First-principles data

## trigonal Hf2NbS3Te3 (P3m1)
r2SCAN+rVV10 results
lowest optical phonon at the zone centre (negative if imaginary): 18.67 cm⁻¹